Q: What does r2SCAN+rVV10 give for wurtzite-type AlN with strontium substituted on 8.33% and silicon on 8.33% of the cation sites (stress-free, one quasi-random Al40Sr4Si4N48 cell)?
A: The mean Born effective charge of Al, ⊥ c is 2.56 e, the mean transverse (Born) effective charge Z*_T of Al for displacement and polarization along c is 2.70 e, the mean Born effective charge of Sr, ⊥ c is 2.30 e, the mean transverse (Born) effective charge Z*_T of Sr for displacement and polarization along c is 2.34 e, the mean Born effective charge of Si, ⊥ c is 3.11 e and the mean transverse (Born) effective charge Z*_T of Si for displacement and polarization along c is 3.38 e.

Task: estimate the r2SCAN with semicore states result for an O atom (bonded to 2 In and 1 Ga at 1.83 to 2.15 Å) in amorphous ternary oxide containing indium and gallium in a mole ratio of 2 to 1 (defect-free, quenched sample 1) (remark: such values missed their lab check; a learned potential made the glass).
Answer: nuclear quadrupole coupling constant C_Q of ¹⁷O 5.22 MHz

Q: What does ωB97M-V//ωB97X-D3(BJ) give for the gas-phase dissociation SiMe(OH) → Si(OH) + CH3 (remark: not checked against measurements)?
A: The energy required to break the bond at T = 0 K is 3.23 eV.

Q: What does r2SCAN + harmonic transition-state theory give for an O vacancy near the interface of amorphous HfO2 on amorphous InGa3Zn2O8 (1.0 Å into the amorphous HfO2 from interface 1, total charge +2, reaction: H in the O vacancy + H on a nearby anion → the vacancy + H2) (remark: one path at one site in one model; the H2 is bound to the site; the reactants have a lower arrangement; only H's modes are counted, with one too many at the saddle; no tunnelling; not checked against measurements)?
A: The forward kinetic isotope effect, k_H/k_D, at 125 °C is 1.9 and the forward kinetic isotope effect, k_H/k_D, at 400 °C is 1.4.